First-principles data

Q: What does r2SCAN+rVV10//rev-vdW-DF2 give for the reaction AlH3(N(CH3)3)* → AlH2(N(CH3)3)* + H* on Mo(110) precovered with 2.3 acac per nm² (1.75 nm² cell, acac: acetylacetonate) (remark: the same calculation in rev-vdW-DF2 missed its lab check on clean surfaces' barriers; the layer has a lower arrangement that the search missed; the clean surface's cell may differ in width)?
A: The ΔE$_{TS}$ relative to the clean surface (gas-phase reference for both) is 0.44 eV.

Q: What does HISS give for near-interface Ga vacancy in a pseudomorphic Al$_{0.25}$Ga$_{0.75}$N/GaN(0001) heterostructure (1.0 Å into the Al$_{0.25}$Ga$_{0.75}$N from interface 2, the N-face (000$\bar{1}$) of GaN against Al$_{0.25}$Ga$_{0.75}$N, site bonded to 4 N) (remark: one site in one model; the defect moves or rebonds away from this site; a broken-symmetry spin state; the same calculation in HSE06 missed its lab check)?
A: The effective correlation energy U (negative for negative-U behavior), charge state +1 is 1.09 eV.

Q: What does r2SCAN + Kubo-Greenwood on PBEsol geometries give for randomly placed S atoms on Al sites in NiAl in Pm-3m (6.1 per 100 lattice sites, or 12% of the Al sites, atoms at rest, averaged over directions) (remark: many defects may have changed form on relaxing; not fully relaxed)?
A: The ρ$_0$ is 55.0 μΩ cm and the residual electrical resistivity normalized by defect concentration is 9.0 μΩ cm per % of sites.

Q: What does r2SCAN ΔSCF on r2SCAN+rVV10 geometries give for an F atom (bonded to Mo; F-Mo 1.80 Å; one of 2 alike) of intact adsorbed MoF6 on monoclinic HfO$_2$ with a fluorinated (001) face carrying bridging fluorine at an areal density of 7.6 nm⁻² (θ = 0.95 nm⁻²) (remark: not checked against measurements; one of several forms of this termination; the surface is metastable, as it has a lower form; partly dissociated, with a bond stretched by over 18%; at best metastable, as a reacted form is lower)?
A: The F 1s BE shift, initial-state part (reference: F bonded to Mo in gas-phase MoF$_6$) is 0.38 eV.

Task: estimate the r2SCAN-D4//ωB97X-D3(BJ) result for the gas-phase dissociation Te(tBu)Cl → TeCl + tBu (remark: not checked against measurements).
Answer: 0 K bond dissociation energy 1.82 eV

Q: What does PBEsol give for a single Au adatom at a B step (with a triangular microfacet) of Hf(0001) (remark: the same calculation in r2SCAN+rVV10 missed its lab check on barriers)?
A: The upper-terrace surface diffusion activation energy, hop mechanism is 0.193 eV, the activation energy for adatom hopping along the foot of the step is 0.303 eV, the step-edge crossing barrier for a downward hop, referenced to the adatom at the upper edge is 0.722 eV, the Ehrlich–Schwoebel barrier for hopping (step-descent saddle energy minus terrace saddle energy) is 0.598 eV, the interlayer diffusion barrier by the exchange (push-out) mechanism, from the upper step edge is 0.591 eV and the excess energy of the exchange-descent transition state over the terrace-diffusion transition state is 0.467 eV.

Task: estimate the r2SCAN result for a missing oxygen atom adjacent to a lanthanum-on-zirconium substitution in ordered Hf$_{0.5}$Zr$_{0.5}$O$_2$ in Pc (ordered phase of the alloy, minimum-energy defect configuration at each q) (remark: not checked against measurements).
Answer: relaxation volume ΔV$_{rel}$ of the 0 charge state 8.1 Å3

Task: estimate the RPBE on r2SCAN geometries result for Cd$_\text{i}$ migration in TiTaN$_2$ in I4$_1$/amd (alloy with an ordered atomic arrangement) (remark: not checked against measurements).
Answer: activation energy for migration in the [100] direction 1.27 eV, activation energy for migration in three dimensions 1.63 eV, transition-state solution energy of Cd, highest saddle, vs. elemental bulk Cd 12.94 eV, energy cost of the true interstitial over the most stable form, where it replaces a host atom on its site 0.30 eV and activation energy for migration as a true interstitial, with no stop on a host atom's site 1.32 eV

Q: What does LC-ωPBE-D3(BJ)/SMD//B3LYP-D4 give for Si–Si bond rupture in aqueous medium with OH⁻ as the etching species (silicon represented by the cluster SiH(SiH$_3$)$_2$–SiH$_3$) (with 6 extra explicit water molecules and 1 M etchant, via an associative route) (remark: this method missed its lab check; the change with temperature is unreliable)?
A: The log10 of the Eyring rate constant per bond (s⁻¹) at 80 °C and 1 M etchant is 0.0.

Task: estimate the r2SCAN+rVV10//rev-vdW-DF2 result for the reaction Ni(CH2CHCH2)Cp(g) + 3 CH3CH2OH(g) → Ni(s) + 8/3 CH3CHCH2(g) + 3 CH3CHO(g) (remark: this method missed its lab check, putting depositions too far uphill).
Answer: reaction energy (electronic) 0.63 eV, Gibbs reaction energy at 200 °C, all gases at 1 bar each -1.23 eV, Gibbs reaction energy at 300 °C, all gases at 1 bar each -1.57 eV and Gibbs reaction energy at 400 °C, all gases at 1 bar each -1.89 eV

Q: What does PBE0-D3(BJ) on r2SCAN+rVV10 geometries give for the reaction Mg-O + HF → Mg-F + H-O of one molecule with one Mg-O bond in a-CaMgSi$_2$O$_6$ (attack at the Mg of one MgO4 unit, on a typical 1.97 Å bond whose leaving O is linked to 1 Si and 2 Mg at 112° and 125° to it) (remark: a learned potential made the glass; the molecule falls apart with no barrier; the attacked bond doesn't fully break)?
A: The theoretical zone-centre energy gap of the cell at the product geometry is 6.62 eV.

Task: estimate the r2SCAN on HSE06 geometries result for Ga on Si's site next to Pt on Si's site in diamond cubic Si in Fd-3m (charge 0, spin 1/2, about Cs symmetry, nucleus: Si with 3 Si at 2.34 to 2.36 Å and 1 Ga at 2.39 Å, 4.01 Å from the atom with the most spin).
Answer: Voronoi spin population of the atom 0.042 electrons

Q: What does PBEsol give for Mg/Ag(111) (single adatom) (remark: the same calculation in r2SCAN+rVV10 missed its lab check on barriers)?
A: The hopping barrier along the easiest diffusion direction is 0.042 eV.

Task: estimate the HSE06 result for a titanium-on-zirconium substitution in baddeleyite (zirconium oxide) (total spin moment of 2 μB in the +2 charge state and 1 μB in the +1 charge state) (remark: the same atoms are lower as another defect; from an extrapolated curve; such values missed their lab check).
Answer: E$_{rel}$ (q = +2, from the q = +1 geometry) 1.19 eV and dimensionless Huang–Rhys coupling constant S for the defect relaxing in charge state +2 from its charge +1 geometry 29

Q: What does PBEsol ΔSCF on r2SCAN geometries give for an osmium-on-silicon substitution in zinc-blende Si$_{0.5}$Ge$_{0.5}$ (an ordered alloy, charge 0, atom: Ge with 1 Os at 2.38 Å and 3 Si at 2.41 to 2.42 Å, 2.4 Å from the defect) (remark: such values missed their lab check; metastable, as the same atoms form a lower defect; one k-point can split like atoms by about 0.3 eV)?
A: The Ge 2p core-level shift relative to the perfect crystal is -0.27 eV.

Q: What does PBEsol give for the band of the Ga-O stretch of OH bonded to Ga (2 modes per cell) at the reacting site after the step O-HfCl3* + H2O → O-HfCl2(OH)* + HCl (earlier: HfCl4 binds at O-H and loses Cl as HCl) on amorphous InGaZnO$_4$ with a surface OH density of 6.9 nm⁻² (lateral cell size 1.2 nm²) (remark: such values missed their lab check in r2SCAN+rVV10; one small patch, and a learned potential made the glass; other bonds also changed, which the equation doesn't show; the product may have lower forms)?
A: The ω$_{harm}$ (intensity-weighted mean) is 621 1/cm.

Q: What does r2SCAN-D4/SMD//B3LYP-D4 give for the aqueous cleavage of the Si-O bond of SiF3-OGa(OH)2(H2O) (a cluster model of a silicate of Ga) by HF2⁻ (3 further explicit waters, etchant at 1 mol/L, associative path) (remark: this method missed its lab check; includes the metal's uptake of water; the metal may hold too few waters; forms with a further bridge, which can be much lower, were left out)?
A: The free energy of the pre-reaction complex with respect to the isolated reactants at 25 °C is -20.7 kJ mol⁻¹, the ΔG‡(TS1) vs. separated reactants (Si–F formation + H transfer, 25 °C) is -11.2 kJ mol⁻¹, the relative free energy ΔG of the adduct IM1 at 25 °C (separated reactants taken as zero) is -42.7 kJ mol⁻¹, the relative free energy at 25 °C of the adduct formed as the second intermediate, with the sum of the isolated reactants set to zero is -40.9 kJ mol⁻¹, the relative Gibbs energy of TS3 at 25 °C (Si-F bond formation and H transfer, separated reactants = 0) is -26.5 kJ mol⁻¹ and the Gibbs free energy of the third intermediate (adduct) relative to the separated reactants at 25 °C is -72.6 kJ mol⁻¹.

Task: estimate the PBEsol on rescaled r2SCAN geometries result for a free-standing 0.57 nm diameter [010] nanowire of PdSi in Pnma (6 atoms per repeat, as Pd3Si3, 300 K, current along the wire) (remark: not checked against measurements).
Answer: ballistic conductance for a Fermi level shift of -0.2 eV 2.76 G₀, ballistic conductance for a Fermi level shift of -0.1 eV 1.98 G₀, ballistic conductance for a Fermi level shift of +0.1 eV 2.78 G₀ and ballistic conductance for a Fermi level shift of +0.2 eV 2.99 G₀

Q: What does CCSD(T)//PBE0-D3(BJ) give for the gas-phase reaction Cu(NEtMe) → Cu + NEtMe (remark: not checked against measurements; the program warned about an electronic state)?
A: The bond dissociation enthalpy at 298 K is 213.1 kJ mol⁻¹.

Task: estimate the rev-vdW-DF2 result for splitting of CCCHO* into co-products HCO* and C2* on the (100) face of iridium (remark: not checked against measurements).
Answer: reaction energy with each species adsorbed separately 0.11 eV

Q: What does r2SCAN give for a Zn atom (bonded to 4 O; 3.18 Å from the defect) at interstitial H (charge -1; as a hydroxyl; nearest metals Zn at 2.5 Å, Zn at 2.6 Å, Zn at 2.7 Å, In at 2.9 Å and Zn at 3.2 Å) in indium zinc oxide (amorphous, 1 In per 1 Zn) (remark: such values missed their lab check; a learned potential made the glass; it may ionize in a larger cell; metals trap two of the electrons, and in HSE06 such forms are almost never as stable as charge +1)?
A: The ⁶⁷Zn quadrupolar coupling constant C_Q is 19.8 MHz and the electric field gradient asymmetry parameter is 0.48.

Task: estimate the r2SCAN result for an O atom (bonded to 2 Ga; to 2 Ga and 1 Zn without the defect; 2.73 Å from the defect) at an O vacancy (charge +2; the missing O was bonded to 1 In, 1 Ga and 1 Zn; nearest metals In at 2.1 Å, Zn at 2.3 Å, Ga at 2.6 Å, Ga at 3.7 Å and Ga at 3.9 Å) in amorphous In-Ga-Zn-O (In:Ga:Zn = 1:2:1) (remark: not checked against measurements; a learned potential made the glass; without the cell's charged background, about 0.2 eV higher per unit of positive charge; with the core hole its sign may differ).
Answer: initial-state O 1s core-level shift (CLS) from the mean O binding energy in the defect-free film -0.28 eV and initial-state contribution to the O 1s binding energy shift, referenced to the same atom with no defect present 0.10 eV

Q: What does r2SCAN give for vacancy-mediated antimony diffusion in tantalum(IV) carbide (TaC) in Fm$\bar{3}$m (substituting for Ta, as a complex with a vacant Ta site) (remark: not checked against measurements)?
A: The E$_b$(solute–vacancy), with E$_b$ > 0 for attraction is 0.12 eV.

Task: estimate the PBEsol on rescaled r2SCAN geometries result for one I atom captured by the N monovacancy in hafnium(III) nitride (HfN) in Fm$\bar{3}$m (I with 6 Hf and 12 N neighbors) (remark: not checked against measurements; the lowest interstitial has a host atom off its site, which may take a high barrier to reach; the small cell strains the interstitial, raising its energy; the small cell strains the trapped impurity, raising its energy).
Answer: vacancy trapping energy of interstitial iodine neglecting zero-point energy (positive when trapping is favorable) 6.17 eV and vacancy trap binding energy for the iodine interstitial (attraction positive, r2SCAN ZPVE included) 6.17 eV